First-principles data

r2SCAN meta-GGA gives hexagonal tungsten disilicide [P6_222, #180] (uniaxial strain ∥ [1-100]: -0.5%) a unit-cell parameter a of 4.563 Å, a cell parameter along the c axis of 6.619 Å, a ρ_calc of 9.991 g/cc, an average nearest-neighbor distance ⟨dNN⟩ of 2.564 Å, a shortest Si nearest-neighbour distance of 2.556 Å and a distance from silicon to the furthest atom in its first coordination sphere of 2.667 Å. When unstrained WSi2 (CrSi2 type (C40), P6222) is measured, the density is 10.12 g/cm³ (X-ray density). When unstrained WSi2 (hexagonal, P6222) is measured, a = 4.614, c = 6.414 Å.
DFT (PBEsol) gives Ga5AlAs2Sb4 [P3m1] a volume per atom of 26.7 Å3/atom.
DFT-LDA gives Ge2As2Te5 [P-3m1] a lowest ω_opt(Γ) (< 0 if imaginary) of -35.29 1/cm.
DFT (PBEsol) gives Mg2AgPtSb2 [P-4m2, #115] a bulk modulus B of 82 GPa.
optB88-vdW predicts that CuAu2AsSe4 [I-42m] (remark: doubtful: it includes the strain energy of another functional's geometry) has a ΔHf of 0.06 eV atom⁻¹.
SOGGA predicts that La2PtPdP2 [P-6m2, #187] has a ΔHf of -1.36 eV atom⁻¹.
PET-OMat-S (machine-learned potential) predicts that TaMn4Pt [F-43m, #216] has a volume per atom of 12.8 Å3/atom.
r2SCAN meta-GGA gives BaZrSiO5 [C2/c, #15] a conduction-band effective mass of 1.18 m_e.
rigid-ion Morse (force field) predicts that zirconium germanate [Cmmm, #65] ((010) plane strained biaxially by -0.75%) has an E_strain of 2.980 meV per atom and a mean biaxial stress (tension positive) of -5.861 GPa.
r2SCAN meta-GGA gives In3AlPAs3 [Pmm2, #25] (under an applied pressure of 2 GPa) a volume per atom of 25.5 Å3/atom.
HSE06+D3(BJ) predicts that 1T-tantalum disulfide [P-3m1, #164] (+3.6% [11-20] uniaxial strain, lateral dimensions fixed) has a D(E) averaged from about 0.2 eV below to about 0.2 eV above EF of 0.449 states/eV per atom, an average vF of 6.010 10⁵ m/s, an E_strain of 14.33 meV per atom and a uniaxial stress σ (positive in tension) of 6.652 GPa.
DFT (PBEsol) gives NaSr2AcTe2Se2 [P2/m] a bulk modulus B of 39 GPa.
MACE-MPA-0 (machine-learned potential) predicts that Ga4Se3S2 [C2/m, #12] has a lowest ω_opt(Γ) (< 0 if imaginary) of 37.74 1/cm.
PET-OMat-S (machine-learned potential) predicts that Zn6S5Te [Cm, #8] has a bulk modulus B of 62 GPa.
HSE06 hybrid DFT gives Mo6RuCu [Pm-3, #200] a D(E) averaged from about 0.2 eV below to about 0.2 eV above EF of 0.833 states/eV per atom.
DFT (PBEsol) predicts that In4Al2AsP5 [P3m1, #156] (remark: doubtful) has an average high-frequency dielectric constant of 10.60 and a directionally averaged long-wavelength refractive index of 3.256.